Calculated properties

amorphous oxide with a metal composition of In:Ga:Zn = 1:1:4, O atom (bonded to 1 In and 2 Ga; to 1 In, 1 Ga and 1 Zn without the defect; 3.71 Å from the defect) at interstitial H (charge -1; as a hydroxyl; nearest metals Ga at 2.4 Å, Ga at 2.6 Å, Ga at 2.6 Å, Zn at 2.7 Å and Zn at 2.8 Å); LAK on r2SCAN geometries (remark: such values missed their lab check; a learned potential made the glass; it may ionize in a larger cell; metals trap two of the electrons, and in HSE06 such forms are almost never as stable as charge +1; includes a lasting rearrangement of the glass); C_Q(¹⁷O): -3.55 MHz
Ga2O3 in the amorphous state, O atom (bonded to 3 Ga; 2.81 Å from the defect) at an O vacancy holding one H (charge +1; as H on metal; the missing O was bonded to 3 Ga; nearest metals Ga at 1.9 Å, Ga at 2.2 Å, Ga at 2.6 Å, Ga at 2.7 Å and Ga at 2.9 Å); r2SCAN meta-GGA (remark: such values missed their lab check; a learned potential made the glass); C_Q(¹⁷O): 3.50 MHz; η_Q: 0.10
amorphous oxide of Ga and Zn in the atomic ratio 5:1, O atom (bonded to 3 Ga at 1.83 to 1.92 Å) (the 2nd highest in coupling of 3 such), sample 6, generated by quenching, no defect introduced; r2SCAN with semicore states (remark: such values missed their lab check; a learned potential made the glass); C_Q(¹⁷O): 5.42 MHz
In2O3 in the amorphous state, O atom (bonded to 5 In; 2.93 Å from the defect) at an O vacancy with one H 2.1 Å away (charge -1; as H on metal; the missing O was bonded to 3 In; the metals nearest to the vacant site are In at 1.6 Å, In at 1.8 Å, In at 2.1 Å, In at 3.6 Å and In at 3.8 Å); LAK on r2SCAN geometries (remark: such values missed their lab check; a learned potential made the glass; it may ionize in a larger cell; metals trap two of the electrons, and in HSE06 such forms are almost never as stable as charge +1); C_Q(¹⁷O): 1.35 MHz
amorphous oxide with a metal composition of In:Ga:Zn = 3:1:1, O atom (bonded to 3 In and 1 Ga; to 2 In and 1 Ga without the defect; 2.67 Å from the defect) at interstitial H (charge +1; as a hydroxyl; nearest metals Ga at 2.4 Å, Zn at 2.4 Å, Zn at 2.7 Å, In at 3.0 Å and In at 3.2 Å); LAK on r2SCAN geometries (remark: such values missed their lab check; a learned potential made the glass); C_Q(¹⁷O): -2.60 MHz
amorphous In-Ga-Zn oxide (In:Ga:Zn = 3:2:1), O atom (bonded to 1 In, 1 Ga and 1 Zn at 1.84 to 2.05 Å), defect-free, quenched sample 5; r2SCAN with semicore states (remark: such values missed their lab check; a learned potential made the glass); C_Q(¹⁷O): 5.42 MHz
amorphous oxide with a metal composition of In:Ga:Zn = 1:2:1, O atom (bonded to 2 Ga and 1 Zn; 3.37 Å from the defect) at interstitial H (charge -1; as H on metal; nearest metals Ga at 1.5 Å, Zn at 2.3 Å, Ga at 3.1 Å, Ga at 3.2 Å and Ga at 3.2 Å); HSE06 on r2SCAN geometries (remark: such values missed their lab check; a learned potential made the glass; usually not the lowest form at this charge); C_Q(¹⁷O): -3.64 MHz
amorphous In-Zn oxide (In:Zn = 1:2), O atom (bonded to 2 In and 2 Zn; 3.17 Å from the defect) at an O vacancy with one H 2.6 Å away (charge -1; as H on metal; the missing O was bonded to 2 In and 1 Zn; the metals nearest to the vacant site are Zn at 1.7 Å, In at 1.7 Å, In at 1.9 Å, In at 3.2 Å and Zn at 3.7 Å); HSE06 on r2SCAN geometries (remark: such values missed their lab check; a learned potential made the glass; metals trap two of the electrons, and in HSE06 such forms are almost never as stable as charge +1; the sign means little, as η is near 1); C_Q(¹⁷O): 0.98 MHz
amorphous In-Zn oxide (In:Zn = 2:1), O atom (bonded to 2 In and 2 Zn; 2.84 Å from the defect) at an O vacancy holding two H (charge 0; as two H on metals; the missing O was bonded to 1 In and 2 Zn; nearest metals Zn at 2.0 Å, In at 2.1 Å, Zn at 2.3 Å, In at 3.4 Å and In at 3.4 Å); HSE06 on r2SCAN geometries (remark: such values missed their lab check; a learned potential made the glass); C_Q(¹⁷O): -2.13 MHz
amorphous oxide with a metal composition of In:Ga:Zn = 1:4:1, O atom (bonded to 1 In and 2 Ga; 3.55 Å from the defect) at an O vacancy with one H 2.6 Å away (charge -1; as H on metal; the missing O was bonded to 1 In and 2 Ga; the metals nearest to the vacant site are Ga at 1.4 Å, In at 1.9 Å, Ga at 2.1 Å, Zn at 3.1 Å and Ga at 3.4 Å); HSE06 on r2SCAN geometries (remark: such values missed their lab check; a learned potential made the glass; metals trap two of the electrons, and in HSE06 such forms are almost never as stable as charge +1); C_Q(¹⁷O): 5.60 MHz
amorphous oxide of In and Ga in the atomic ratio 1:5, O atom (bonded to 1 In and 2 Ga; 3.93 Å from the defect) at interstitial H (charge +1; as a hydroxyl; nearest metals Ga at 2.2 Å, Ga at 2.5 Å, In at 2.6 Å, Ga at 2.8 Å and Ga at 3.0 Å); r2SCAN meta-GGA (remark: such values missed their lab check; a learned potential made the glass); C_Q(¹⁷O): 5.35 MHz; η_Q: 0.35
amorphous oxide of In and Zn in the atomic ratio 1:1, O atom (bonded to 2 In and 2 Zn; 3.89 Å from the defect) at interstitial H (charge -1; as a hydroxyl; nearest metals Zn at 2.6 Å, Zn at 2.6 Å, In at 2.7 Å, In at 2.7 Å and Zn at 3.0 Å); LAK on r2SCAN geometries (remark: such values missed their lab check; a learned potential made the glass; it may ionize in a larger cell; metals trap two of the electrons, and in HSE06 such forms are almost never as stable as charge +1; includes a lasting rearrangement of the glass; the sign means little, as η is near 1); C_Q(¹⁷O): 2.36 MHz
amorphous oxide of In and Ga in the atomic ratio 3:1, O atom (bonded to 2 In and 1 Ga; 3.75 Å from the defect) at interstitial H (charge -1; as a hydroxyl; nearest metals In at 2.5 Å, In at 2.6 Å, In at 2.8 Å, In at 3.0 Å and In at 3.3 Å); LAK on r2SCAN geometries (remark: such values missed their lab check; a learned potential made the glass; it may ionize in a larger cell; metals trap two of the electrons, and in HSE06 such forms are almost never as stable as charge +1); C_Q(¹⁷O): 3.59 MHz
amorphous In-Ga-Zn oxide (In:Ga:Zn = 1:3:2), O atom (bonded to 2 Ga and 1 Zn; 2.75 Å from the defect) at an O vacancy holding one H (charge -1; as H on metal; the missing O was bonded to 2 Ga and 1 Zn; nearest metals Ga at 1.5 Å, Ga at 1.7 Å, Zn at 2.3 Å, Ga at 3.2 Å and Ga at 3.3 Å); LAK on r2SCAN geometries (remark: such values missed their lab check; a learned potential made the glass; metals trap two of the electrons, and in HSE06 such forms are almost never as stable as charge +1); C_Q(¹⁷O): -4.07 MHz
amorphous In-Ga-Zn oxide (In:Ga:Zn = 2:3:1), O atom (bonded to 2 In, 1 Ga and 1 Zn; 2.88 Å from the defect) at an O vacancy (charge 0; the missing O was bonded to 1 In and 2 Ga; nearest metals Ga at 1.6 Å, In at 1.7 Å, Ga at 2.2 Å, Zn at 2.9 Å and In at 3.1 Å); LAK on r2SCAN geometries (remark: such values missed their lab check; a learned potential made the glass; the sign means little, as η is near 1); C_Q(¹⁷O): 2.06 MHz
amorphous oxide with a metal composition of In:Ga:Zn = 1:1:2, O atom (bonded to 4 Zn; 3.11 Å from the defect) at an O vacancy with one H 3.7 Å away (charge -1; as H on metal; the missing O was bonded to 2 Ga and 1 Zn; the metals nearest to the vacant site are Zn at 1.4 Å, In at 1.9 Å, Zn at 2.3 Å, Ga at 3.0 Å and Zn at 3.3 Å); LAK on r2SCAN geometries (remark: such values missed their lab check; a learned potential made the glass; metals trap two of the electrons, and in HSE06 such forms are almost never as stable as charge +1); C_Q(¹⁷O): 2.08 MHz
amorphous oxide of Ga and Zn in the atomic ratio 1:2, O atom (bonded to 1 Ga and 2 Zn at 1.83 to 2.00 Å), sample 7, generated by quenching, no defect introduced; r2SCAN with semicore states (remark: such values missed their lab check; a learned potential made the glass); C_Q(¹⁷O): 3.28 MHz
amorphous oxide of Ga and Zn in the atomic ratio 1:1, O atom (bonded to 1 Ga and 2 Zn; 3.36 Å from the defect) at interstitial H (charge -1; as H on metal; nearest metals Zn at 1.6 Å, Zn at 2.0 Å, Zn at 3.2 Å, Ga at 3.2 Å and Zn at 3.5 Å); LAK on r2SCAN geometries (remark: such values missed their lab check; a learned potential made the glass; usually not the lowest form at this charge; the sign means little, as η is near 1); C_Q(¹⁷O): -4.43 MHz
amorphous InGaZnO4 (cooled at 270 K/ps), O atom (bonded to 3 In and 1 Zn; 3.41 Å from the defect) at interstitial H (charge +1; as a hydroxyl; nearest metals Zn at 2.3 Å, Zn at 2.6 Å, In at 2.7 Å, Ga at 2.7 Å and Zn at 2.7 Å); r2SCAN meta-GGA (remark: such values missed their lab check; a learned potential made the glass); C_Q(¹⁷O): -1.65 MHz; η_Q: 0.32
amorphous In-Ga oxide (In:Ga = 1:2), O atom (bonded to 1 In and 2 Ga; 3.41 Å from the defect) at interstitial H (charge -1; as H on metal; nearest metals In at 1.7 Å, In at 2.3 Å, Ga at 3.0 Å, In at 3.1 Å and Ga at 3.1 Å); r2SCAN meta-GGA (remark: such values missed their lab check; a learned potential made the glass; usually not the lowest form at this charge); C_Q(¹⁷O): 6.06 MHz; η_Q: 0.39
amorphous oxide with a metal composition of In:Ga:Zn = 1:3:6, O atom (bonded to 1 In, 1 Ga and 2 Zn; 3.43 Å from the defect) at interstitial H (charge +1; as a hydroxyl; nearest metals Zn at 2.4 Å, Zn at 2.4 Å, Zn at 2.5 Å, Ga at 2.6 Å and Zn at 2.6 Å); HSE06 on r2SCAN geometries (remark: such values missed their lab check; a learned potential made the glass); C_Q(¹⁷O): 2.67 MHz
amorphous oxide of In and Zn in the atomic ratio 1:3, O atom (bonded to 4 In; 3.11 Å from the defect) at interstitial H (charge +1; as a hydroxyl; nearest metals Zn at 2.3 Å, Zn at 2.5 Å, In at 2.8 Å, In at 2.8 Å and In at 3.0 Å); r2SCAN meta-GGA (remark: such values missed their lab check; a learned potential made the glass; includes a lasting rearrangement of the glass); C_Q(¹⁷O): -2.01 MHz; η_Q: 0.11
amorphous oxide of In and Ga in the atomic ratio 1:1, O atom (bonded to 1 In and 2 Ga; 3.99 Å from the defect) at interstitial H (charge +1; as a hydroxyl; nearest metals In at 2.4 Å, Ga at 2.4 Å, Ga at 2.5 Å, In at 2.6 Å and In at 3.8 Å); LAK on r2SCAN geometries (remark: such values missed their lab check; a learned potential made the glass); C_Q(¹⁷O): 5.69 MHz
amorphous oxide of In and Zn in the atomic ratio 5:1, O atom (bonded to 4 In at 2.09 to 2.49 Å) (the lower in coupling of 2 such), sample 3, generated by quenching, no defect introduced; r2SCAN with semicore states (remark: such values missed their lab check; a learned potential made the glass; the sign means little, as η is near 1); C_Q(¹⁷O): -1.50 MHz
amorphous oxide of In and Ga in the atomic ratio 2:1, O atom (bonded to 1 In and 2 Ga; 2.93 Å from the defect) at an O vacancy holding one H (charge +1; as H on metal; the missing O was bonded to 2 In and 2 Ga; nearest metals In at 1.9 Å, Ga at 2.0 Å, In at 2.1 Å, Ga at 2.9 Å and Ga at 3.6 Å); r2SCAN meta-GGA (remark: such values missed their lab check; a learned potential made the glass; includes a lasting rearrangement of the glass); C_Q(¹⁷O): 4.70 MHz; η_Q: 0.89
amorphous In-Ga-Zn oxide (In:Ga:Zn = 2:1:3), O atom (of a hydroxyl; neighbours Zn at 2.00 Å (which has 4 O), In at 2.14 Å (5 O), In at 2.15 Å (5 O); H at 0.980 Å; 0.98 Å from the defect) at an O vacancy with two H 3.6 and 3.9 Å away (charge +2; as one H on metal and a hydroxyl; the missing O was bonded to 1 In and 3 Zn; the metals nearest to the vacant site are Zn at 1.7 Å, Zn at 2.2 Å, Zn at 2.2 Å, In at 2.5 Å and Zn at 3.0 Å); LAK on r2SCAN geometries (remark: such values missed their lab check; a learned potential made the glass); C_Q(¹⁷O): -5.89 MHz; η_Q: 0.11
amorphous oxide of Ga and Zn in the atomic ratio 1:5, O atom (bonded to 3 Zn; 3.62 Å from the defect) at an O vacancy (charge 0; the missing O was bonded to 4 Zn; nearest metals Zn at 1.5 Å, Zn at 1.7 Å, Zn at 2.4 Å, Zn at 2.9 Å and Zn at 3.0 Å); LAK on r2SCAN geometries (remark: such values missed their lab check; a learned potential made the glass; includes a lasting rearrangement of the glass); C_Q(¹⁷O): 3.69 MHz
amorphous In-Ga-Zn oxide (In:Ga:Zn = 2:1:2), O atom (bonded to 2 In and 2 Ga at 1.93 to 2.42 Å), defect-free, quenched sample 7; r2SCAN with semicore states (remark: such values missed their lab check; a learned potential made the glass; the sign means little, as η is near 1); C_Q(¹⁷O): 2.37 MHz
amorphous oxide with a metal composition of In:Ga:Zn = 3:1:2, O atom (bonded to 2 In, 1 Ga and 1 Zn; 3.49 Å from the defect) at an O vacancy (charge 0; the missing O was bonded to 4 In; nearest metals In at 2.0 Å, In at 2.1 Å, In at 2.2 Å, In at 2.6 Å and Ga at 3.5 Å); r2SCAN meta-GGA (remark: such values missed their lab check; a learned potential made the glass; includes a lasting rearrangement of the glass); C_Q(¹⁷O): 2.38 MHz; η_Q: 0.74